1. t-zirconium(IV) oxide, tungsten replacing zirconium, using elemental reference phases for the atomic chemical potentials: r2SCAN with HSE06 band edges (remark: not checked against measurements) midgap formation energy 4.41 eV, stable charge state q at midgap E_F 2 e